{"compound": "Sr24MgIr7O48", "space_group": "P-1", "method": "HSE06", "volume [Å³/atom]": 14}
{"compound": "Cd5OS4", "space_group": "I-4, #82", "method": "HSE06", "theoretical least direct gap [eV]": 1.74, "theoretical band gap with spin-orbit coupling [eV]": 1.73}
{"compound": "ZrCu2Rb2S4", "space_group": "P42/mcm, #132", "method": "r2SCAN+rVV10", "density [g/cm³]": 4.01, "energy above competing phases [meV/atom]": 56, "cohesive energy [eV/atom]": 4.38}
{"compound": "ScLa4Te5", "space_group": "R-3m, #166", "method": "r2SCAN+rVV10", "bulk modulus [GPa]": 62}
{"compound": "Sc8CN3", "space_group": "R-3m, #166", "method": "r2SCAN+rVV10", "density [g/cm³]": 3.53, "energy above competing phases [meV/atom]": 27, "cohesive energy [eV/atom]": 5.91, "states at Fermi level [per eV per atom]": 0.58}
{"compound": "β-GaN", "method": "the study of doping limits (r2SCAN, against HSE06's band edges)", "n-type doping limit below the conduction-band bottom [eV]": -1.52, "p-type doping limit above the valence-band top [eV]": 0.10}
{"compound": "AlGeSe3", "space_group": "P-31m", "method": "HSE06", "theoretical band gap [eV]": 2.1}
{"compound": "Rh4Ni11CoLa16", "space_group": "Fmm2, #42", "system": "ISPIN = 1", "method": "r2SCAN", "density [g/cm³]": 7.57, "cohesive energy [eV/atom]": 4.76, "states at Fermi level [per eV per atom]": 0.693}
{"compound": "CaSc4O6", "space_group": "Cmcm", "method": "r2SCAN+rVV10", "elongation of the equilibrium shape": 1, "flatness of the equilibrium shape": 1.055, "mean surface energy of the equilibrium shape [J/m²]": 1.36, "formation energy of a 5 nm particle [eV per atom]": -3.408}
{"compound": "SnPd7Sb2", "space_group": "I4/mmm, #139", "system": "(001) face", "method": "r2SCAN", "surface energy [J/m2]": 0.9}
{"compound": "NbSc5N6", "space_group": "C2/m, #12", "method": "r2SCAN", "volume [Å³/atom]": 11}
{"compound": "NaSb4Te7", "space_group": "P-3m1, #164", "method": "r2SCAN+rVV10", "formation energy [eV/atom]": -0.2}
{"compound": "HfC2N4", "space_group": "Pbcn, #60", "system": "Al_Hf center", "method": "the study of a defect (r2SCAN, along one configuration coordinate)", "width of the defect's emission band at half its height, at 300 K [eV]": 0.61, "defect's Huang-Rhys factor": 10.7}
{"compound": "Be2MgSe3", "space_group": "Cmc21, #36", "method": "r2SCAN", "formation energy [eV/atom]": -1.1}
{"compound": "Cs2CrH5", "space_group": "P4/mmm", "method": "r2SCAN+rVV10", "theoretical band gap [eV]": 2.5}
{"compound": "WZr15O32", "space_group": "P1, #1", "system": "(03-2) face", "method": "r2SCAN", "surface energy [J/m2]": 1.3}